Computed values

formula; symmetry; case; method; remark; result
amorphous In-Ga-Zn oxide (In:Ga:Zn = 1:3:6); -; "Ga atom (with a share of the trapped electrons; neighbours O at 1.86, 1.89 and 1.97 Å; nearest metal Ga at 2.58 Å; 1.31 Å from the defect) at an O vacancy (charge 0; the missing O was bonded to 2 Ga and 1 Zn; nearest metals Ga at 1.3 Å, Ga at 1.3 Å, Zn at 3.0 Å, Zn at 3.0 Å and Zn at 3.5 Å)"; r2SCAN meta-GGA; "a learned potential made the glass; includes a lasting rearrangement of the glass"; s-electron gain inside the atomic sphere vs. the same atom with no defect 0.07
reaction Ni(tmeda)Cl2(g) + Si2H6(g) → NiSi(s) + tmeda(g) + SiCl2(g) + 3 H2(g); -; tmeda: tetramethylethylenediamine; rev-vdW-DF2; this method missed its lab check, putting depositions too far uphill; "electronic energy change of the reaction, ΔE -0.87 eV; reaction free energy at 200 °C with each gas at 1 bar -3.02 eV; reaction free energy at 300 °C with each gas at 1 bar -3.41 eV; reaction free energy at 400 °C with each gas at 1 bar -3.80 eV"
gaseous MoSF4; -; name: tetrafluorosulfidomolybdenum; binary-encounter-Bethe (BEB) theory on Hartree-Fock orbitals with an ωB97M-V threshold; "not checked against measurements; Hartree-Fock's electronic state may differ from DFT's"; "total ionisation cross section σ_ion for 100 eV electrons 9.87 Å²; total ionisation cross section σ_ion for 200 eV electrons 8.83 Å²; total ionisation cross section σ_ion for 500 eV electrons 5.73 Å²; total ionisation cross section σ_ion for 1000 eV electrons 3.62 Å²"
the gas-phase reaction VMeCl3 → VCl3 + Me; -; -; r2SCAN-D4//PBE0-D3(BJ); -; bond dissociation enthalpy (BDE) at 298 K 187.4 kJ/mol
a free-standing (100) film of 6 cation layers cut from non-polar orthorhombic (Pbcn) HfO2; -; indexed on a 4.9 × 5.7 × 5.2 Å cell, with 1 H2O taken up on each face per 30 Å² cell; PBEsol on r2SCAN+rVV10 geometries; "not checked against measurements; sensitive to the arrangement of H"; abs(E_vac(top face) − E_vac(bottom face)) 0.00 eV
a-In–Ga–Zn–O with cation ratio In:Ga:Zn = 3:1:2; -; "12 O atoms (those within 4 Å of the defect) at an O vacancy holding one H (charge +1; as H on metal; the missing O was bonded to 3 In and 1 Zn; nearest metals Zn at 2.0 Å, In at 2.2 Å, In at 2.5 Å, In at 2.5 Å and In at 3.6 Å)"; r2SCAN meta-GGA; "not checked against measurements; a learned potential made the glass; without the cell's charged background, about 0.2 eV higher per unit of positive charge"; average defect-induced change in the initial-state O 1s binding energy of the same atoms 0.18 eV
silicon (100) surface (2×1) whose dimers each carry one hydrogen atom and one OH group, with all the groups on the same side of the row; -; C atom (bonded to H, O and 2 C) of intact adsorbed AlMe2(OiPr), at a coverage of 0.85/nm²; PBEsol ΔSCF on r2SCAN+rVV10 geometries; its lab check passed, but had no case like this; C 1s binding energy (referenced to the vacuum level of the adsorbate-free surface, calibrated to one measured line) 290.45 eV
Ru(CO)4 on H-precovered Ru(0001) (9.8 H/nm²); -; periodic surface cell of 1.02 square nanometres; r2SCAN+rVV10//rev-vdW-DF2; "the same calculation in rev-vdW-DF2 missed its lab check on clean surfaces; it may split as it lands; an adsorbed state may be short-lived"; weakening of adsorption relative to the clean surface (positive if weaker) 0.89 eV
gas-phase dissociation HfPh(OMe)3 → HfPh(OMe)2 + OCH3; -; -; ωB97M-V//ωB97X-D3(BJ); not checked against measurements; bond dissociation energy (BDE) at 0 K 5.35 eV
wurtzite AlN; -; Mo incorporated on the Al sublattice, ground-state configuration in each charge state; HSE06 hybrid DFT; "the spin is unsure; not checked against measurements"; "relaxation volume ΔV_rel of the 0 charge state 5.4 Å³; strain derivative of the formation energy in charge state 0 under tensile biaxial strain in the (001) plane -191 meV/%; dE_f/dε for uniaxial stress ∥ [100] (ε > 0 in tension, q = 0, min. over orientations) -83 meV/%; highest slope of formation energy vs. tensile strain among defect orientations, uniaxial stress along [100], charge 0 -60 meV/%"
rhombohedral YOF; R-3m, No. 166; N incorporated on the F sublattice; r2SCAN meta-GGA; -; "Q_Bader(N), q = +4 0.41 e; Q_Bader(N), q = +3 0.08 e; Q_Bader(N), q = +2 -0.15 e; Q_Bader(N), q = +1 -0.55 e; Q_Bader(N), q = -1 -1.40 e; Q_Bader(N), q = -2 -1.85 e"
amorphous gallium zinc oxide with an atomic Ga:Zn ratio of 2:1; -; O atom (bonded to 3 Ga at 1.83 to 2.03 Å), no defects, quench #2; HSE06 on r2SCAN geometries; "such values missed their lab check; a learned potential made the glass"; ¹⁷O quadrupole coupling constant (C_Q) 6.16 MHz